According to GGA-PBEsol, AgTlI2 [I4/mcm] (remark: doubtful) has an average ε∞ of 7.250 and a static refractive index n(0) averaged over directions of 2.693.

At the GGA-PBEsol level, γ-silver iodide (remark: doubtful) shows an average ε∞ of 5.551 and a static refractive index n(0) averaged over directions of 2.356. As measured, it has an electronic permittivity of 4.9 (zincblende) and a refractive index of 2.22 (sphalerite, at 589 nm).